{"compound": "CrB-type WB", "method": "HSE06", "lowest optical phonon at the zone centre (negative if imaginary) [cm⁻¹]": 159.2}